Calculated properties

| Crystal | System | Theory | Remark | Result |
|---|---|---|---|---|
| O interstitial near the interface between Al2O3 and Ga-terminated GaAs(001) | 0.5 Å into the GaAs from interface 2, the lower cation-terminated (001) face of GaAs against Al2O3, bonded to 1 As + 1 Ga at charge 0, bonded to 1 Al + 2 Ga at charge -2 | TASK | one site in one model; a metastable level in HSE06; its depth differs with its charge; the same calculation in HSE06 missed its lab check | defect transition level (-1/-2) above EV of GaAs 0.17 eV |
| an O vacancy near the interface of HfO2 on Ga-terminated GaAs(001) | 1.1 Å into the amorphous HfO2 from interface 2, the lower cation-terminated (001) face of GaAs against HfO2, at a site bonded to 1 Ga + 2 Hf | TASK | one site in one model; a metastable level in HSE06; the same calculation in HSE06 missed its lab check | defect transition level (+1/0) above EV of GaAs 0.17 eV |